Within DFT (r2SCAN), Ba₂SrCu₃O₆ in C2/m, No. 12 (under biaxial strain of +2.4% in the (100) plane, other dimensions fixed) is found to have a lowest zone-center optical phonon frequency (negative if imaginary) of 101.6 cm⁻¹. Within DFT (PBEsol), Hg₃ZnS₂Te₂ in Pmm2, No. 25 (under biaxial strain of +2.4% in the (001) plane, other dimensions fixed) is found to have a lowest zone-center optical phonon frequency (negative if imaginary) of 17.36 cm⁻¹. Zn₄S₃Se in Pmn2₁, No. 31 was studied in Stillinger-Weber (force field), where its lowest zone-center optical phonon frequency (negative if imaginary) equals 87.99 cm⁻¹. Within DFT (r2SCAN), Ga₃AlAs₂Sb₂ in Pmm2, No. 25 ((100)-plane biaxial strain: -0.8%) is found to have a lowest zone-center optical phonon frequency (negative if imaginary) of 54.85 cm⁻¹. Within MACE-MPA-0 (machine-learned potential), Nb2SbAu9 in P-3m1 (remark: doubtful: it relaxed to a cell whose proportions differ from the given one's by over 8%) is found to have a lowest zone-center optical phonon frequency (negative if imaginary) of 12.16 cm⁻¹. YZrCu₂ in Fm3̄m, No. 225 was studied in HISS (remark: doubtful), where its lowest zone-center optical phonon frequency (negative if imaginary) equals 94.14 cm⁻¹. AgCuZn₄ in P4/mmm, No. 123 was studied in DFT-LDA, where its lowest zone-center optical phonon frequency (negative if imaginary) equals 94.24 cm⁻¹. lanthanum oxybromide in P4/nmm, No. 129 (P = 1.5 GPa) was studied in hybrid DFT (HSE06), where its lowest zone-center optical phonon frequency (negative if imaginary) equals 92.60 cm⁻¹. SbSO in I4/mmm, No. 139 (uniaxial strain ∥ [110]: +1%) was studied in hybrid DFT (HSE06), where its lowest zone-center optical phonon frequency (negative if imaginary) equals -126.1 cm⁻¹. Within PET-OMAD-S (machine-learned potential), Au2CuPS4 in I-4 is found to have a lowest zone-center optical phonon frequency (negative if imaginary) of -27.86 cm⁻¹. Mg2Al2S3Te2 in P-3m1 (-2.4% biaxial strain in the (0001) plane, other dimensions held) was studied in r2SCAN+D3(BJ), where its lowest zone-center optical phonon frequency (negative if imaginary) equals 33.44 cm⁻¹. Within r2SCAN+D3(BJ), scheelite-type ScVO4 in I41/a (+1.5% biaxial strain in the (001) plane) is found to have a lowest zone-center optical phonon frequency (negative if imaginary) of 187.4 cm⁻¹, a mean electronic dielectric constant ε∞ of 5.552, a mean long-wavelength refractive index of 2.356 and a ne − no of -0.157. Pt₆CuSb in Fm3̄m, No. 225 was studied in DFT (r2SCAN), where its lowest zone-center optical phonon frequency (negative if imaginary) equals 17.23 cm⁻¹. HfZrBr₈ in P2, No. 3 was studied in r2SCAN+D3(BJ), where its lowest zone-center optical phonon frequency (negative if imaginary) equals 30.62 cm⁻¹. MgHf₂Sn in P4/mmm, No. 123 was studied in DFT-LDA, where its lowest zone-center optical phonon frequency (negative if imaginary) equals 124.8 cm⁻¹. Sc₃SiTe₂ in Immm, No. 71 was studied in rev-vdW-DF2, where its lowest zone-center optical phonon frequency (negative if imaginary) equals 68.87 cm⁻¹.